Calculated properties

1. In$_2$H$_2$Cl$_3$F in #69: PET-MAD-S 1.6 (machine-learned potential) (remark: doubtful: the cell and its end members may not have kept one structure) energy of mixing from InHF2 and InHCl2 in the P4/mmm structure 22.33 meV/atom